Compound  Space group  Case  Functional  Remark  Result
wurtzite GaN  -  Fe in an interstitial position (Fe$_\text{i}$), in the growth that favours it most  r²SCAN with HSE06 band edges  -  E$_f$(q = +3, E$_F$ = E$_{VBM}$) 1.23 eV
Hf2N2S  Immm  O on N's site, in the growth that favours it most  r²SCAN with HSE06 band edges  further charges may be stable  E$_f$(q = +1, E$_F$ = E$_{VBM}$) -1.88 eV; E$_f$(q = 0, E$_F$ = E$_{VBM}$) 1.31 eV
orthorhombic In$_2$O$_5$Sn  Cmcm  Sb-on-Sn substitution (Sb$_\text{Sn}$), in the growth that favours it most  r²SCAN with HSE06 band edges  -  E$_f$(q = 0, E$_F$ = E$_{VBM}$) 0.07 eV
Ba2LaTaO6  C2/m  La on Ba's site, in the growth that favours it most  r²SCAN with HSE06 band edges  further charges may be stable  E$_f$(q = +1, E$_F$ = E$_{VBM}$) -3.34 eV
Aurivillius-phase SrBi2Ta2O9  Cmc21  V on Ta's site, in the growth that favours it most  r²SCAN with HSE06 band edges  further charges may be stable  E$_f$(q = +2, E$_F$ = E$_{VBM}$) -0.93 eV; E$_f$(q = 0, E$_F$ = E$_{VBM}$) 0.91 eV
tetragonal ordered Sn$_{0.5}$Ge$_{0.5}$O$_2$  I4$_1$md  Sn-site vacancy (V$_\text{Sn}$), in the growth that favours it most  r²SCAN with HSE06 band edges  -  E$_f$(q = +2, E$_F$ = E$_{VBM}$) 5.61 eV
orthorhombic Ba$_4$O$_{10}$PtTi$_2$  Cmce  La-on-Ba substitution (La$_\text{Ba}$), site 8f at 0 0.03 0.36, in the growth that favours it most  r²SCAN with HSE06 band edges  -  E$_f$(q = +1, E$_F$ = E$_{VBM}$) -1.06 eV; E$_f$(q = 0, E$_F$ = E$_{VBM}$) 1.73 eV; E$_f$(q = -1, E$_F$ = E$_{VBM}$) 4.23 eV
triclinic CrN$_3$Sr$_2$  P$\bar{1}$  O-on-N substitution (O$_\text{N}$), site 2i at 0.4 0.84 0.91, in the growth that favours it most  r²SCAN with HSE06 band edges  further charges may be stable  E$_f$(q = +1, E$_F$ = E$_{VBM}$) -0.32 eV; E$_f$(q = 0, E$_F$ = E$_{VBM}$) 0.75 eV
Ca2LaNbO6  Pc  Ca vacancy, site 2a at 0.23 0.25 0.75, in the growth that favours it most  r²SCAN with HSE06 band edges  further charges may be stable  E$_f$(q = -1, E$_F$ = E$_{VBM}$) 4.69 eV
o-HfO$_2$  Pca2$_1$  O self-interstitial (O$_\text{i}$), in the growth that favours it most  r²SCAN with HSE06 band edges  -  E$_f$(q = -1, E$_F$ = E$_{VBM}$) 5.36 eV
monoclinic Ba$_2$Bi$_2$O$_5$  P2$_1$/c  Sn-on-Bi substitution (Sn$_\text{Bi}$), in the growth that favours it most  r²SCAN with HSE06 band edges  -  E$_f$(q = +1, E$_F$ = E$_{VBM}$) -0.44 eV
O$_2$Ti(B)  -  Al-on-Ti substitution (Al$_\text{Ti}$), site 4i at 0.19 0 0.78, in the growth that favours it most  r²SCAN with HSE06 band edges  further charges may be stable  E$_f$(q = 0, E$_F$ = E$_{VBM}$) 1.85 eV